First-principles data

An yttrium dopant on an aluminum site paired with a zirconium dopant on an aluminum site in w-AlN (charge 0, spin 1/2, about Cs symmetry) was studied in DD-PBE0 on HSE06 geometries, where its N↑ − N↓ summed over all Al atoms equals 0.13 electrons, its N↑ − N↓ summed over all N atoms equals 0.24 electrons, its N↑ − N↓ summed over all Y atoms equals 0.10 electrons and its N↑ − N↓ summed over all Zr atoms equals 0.53 electrons.